Simulation summary

| formula | space group | case | method | remark | E_form [eV] |
|---|---|---|---|---|---|
| trigonal TiWCu | P3m1, no. 156 | neutral Ti antisite on the W site, relative to the pure elements, supercell of 27 atoms | SevenNet-l3i5 (machine-learned potential) | - | -0.2 |
| CuAu-I ordered In0.5Ga0.5As | P-4m2, no. 115 | neutral Ga antisite on the As site, relative to the pure elements, supercell of 32 atoms | DFT-PBEsol | - | 1.8 |
| Hf3Ti3C2N4 | Cm | neutral Hf vacancy (next to 3 C and 3 N), 36-atom cell, from the pure elements | MACE-MPA-0 (machine-learned potential) | - | 4.7 |
| SiO2 | C2221 | neutral O vacancy (site 3 of 3), 36-atom cell, Si-rich | DFT (LDA) | - | 0.8 |
| MgSn2SSe2 | P-3m1 | neutral Mg vacancy, 24-atom cell, from the pure elements | DFT-PBE | - | 2.2 |
| trigonal WTaS4 | P-3m1, no. 164 | neutral S antisite on the W site, relative to the pure elements, supercell of 48 atoms | PBE+D3(BJ) | - | 5.9 |
| Ti8C5 | R-3m | neutral C vacancy (site 1 of 3), 26-atom cell, C-rich | DFT-PBEsol | - | 2.9 |
| monoclinic Ge5Si7 | Cm, no. 8 | neutral Si monovacancy (site 5 of 7), 36-atom supercell, Si-rich conditions | PET-OMat-S (machine-learned potential) | - | 3.0 |
| MgO | I4/mmm | neutral Li interstitial, under -1.2% of biaxial strain in the (001) plane, 32-atom cell, Mg-rich | MACE-MPA-0 (machine-learned potential) | - | 3.1 |
| orthorhombic ordered Si0.5Ge0.5 | Imm2, no. 44 | neutral Li interstitial, Si-rich chemical potentials, 32 atoms per supercell, biaxial ε∥ = +1.2% in (110) | PET-OMAD-S (machine-learned potential) | - | -0.1 |
| trigonal GeSi4C4Sn | P3m1, no. 156 | neutral Si monovacancy (site 3 of 4), relative to the pure elements, supercell of 30 atoms | DFT (LDA) | doubtful: it includes the strain energy of another functional's geometry | 6.1 |
| Ga4SeS3 | P3m1 | neutral S vacancy (site 1 of 3), under -0.8% of biaxial strain in the (0001) plane, 32-atom cell, from the pure elements | DFT (LDA) | doubtful: it includes the strain energy of another functional's geometry | 3.3 |
| antifluorite Ca2Ge | - | neutral Ge monovacancy, 48-atom supercell, Ge-rich conditions | DFT-r2SCAN | - | 3.4 |
| ilmenite-type LiTaO3 | - | neutral Ta self-interstitial, relative to the pure elements, supercell of 40 atoms | MACE-MPA-0 (machine-learned potential) | - | 3.0 |
| trigonal MnSe | P-3m1, no. 164 | neutral Mn monovacancy, 36-atom supercell, Se-rich conditions | DFT-PBEsol | - | -0.6 |
| tetragonal ordered Ge2.5Si0.5N4 | I-4, no. 82 | neutral Si self-interstitial, relative to the pure elements, supercell of 28 atoms | DFT-PBE | - | 5.7 |
| LaPd5 | P6/mmm | neutral La vacancy, 36-atom cell, Pd-rich | MACE-MPA-0 (machine-learned potential) | - | 2.1 |
| trigonal CaAgAs | P31m, no. 157 | neutral As monovacancy (next to 6 Ag and 3 Ca), relative to the pure elements, supercell of 27 atoms | PET-OMat-S (machine-learned potential) | - | 2.0 |
| In2Al2P3As | Pm | neutral P-on-As antisite, 32-atom cell, from the pure elements | DFT-PBEsol | - | -0.2 |
| MgZnSn2O6 | R3 | neutral Zn-on-Sn antisite (site 2 of 2), 40-atom cell, from the pure elements | DFT-r2SCAN | - | 4.4 |
| monoclinic ordered Sc0.75Al0.25N | C2/m, no. 12 | neutral Sc monovacancy (site 1 of 2), relative to the pure elements, supercell of 32 atoms | MACE-MPA-0 (machine-learned potential) | - | 7.3 |
| RuCoAl2 | P4/mmm | neutral Co vacancy, 32-atom cell, from the pure elements | DFT-PBEsol | - | 1.6 |
| rhombohedral ordered MgS0.25Se0.75 | R3m, no. 160 | neutral Se monovacancy (site 2 of 3), relative to the pure elements, supercell of 32 atoms | DFT (LDA) | - | 4.0 |
| rhombohedral ordered Hg0.5Zn0.5Te | R3m, no. 160 | neutral Zn monovacancy, relative to the pure elements, supercell of 28 atoms | DFT-PBE | - | 2.1 |
| trigonal HfZr2N3 | P-3m1, no. 164 | neutral N monovacancy (next to 6 Zr), relative to the pure elements, supercell of 24 atoms | DFT-PBE | - | 3.1 |
| SnGe2 | P3m1 | neutral Ge-on-Sn antisite (site 2 of 2), 24-atom cell, Sn-rich | DFT-PBEsol | - | -0.1 |
| rhombohedral CsIO3 | R3m, no. 160 | neutral I self-interstitial, relative to the pure elements, supercell of 35 atoms | DFT-PBEsol | - | 3.2 |
| GeSb2Te4 | - | neutral Sb monovacancy (site 2 of 2) in a sheet, relative to the pure elements, supercell of 28 atoms | PET-OMat-S (machine-learned potential) | - | 1.0 |
| trigonal VMoSTe3 | P3m1, no. 156 | neutral S antisite on the Mo site, relative to the pure elements, supercell of 24 atoms | rVV10 | - | 3.8 |
| cubic Mo6PtAl | Pm-3, no. 200 | neutral Pt monovacancy, relative to the pure elements, supercell of 32 atoms | PET-OMAD-S (machine-learned potential) | - | 4.2 |
| tetragonal Hf2GaSb3 | P-4m2, no. 115 | neutral Sb monovacancy (8-fold site), relative to the pure elements, supercell of 24 atoms | DFT-PBEsol | - | 2.4 |
| wurtzite ZnSe | P63mc, no. 186 | neutral Zn monovacancy, 36-atom supercell, Se-rich conditions | PBE+D3 | doubtful: it includes the strain energy of another functional's geometry | 1.9 |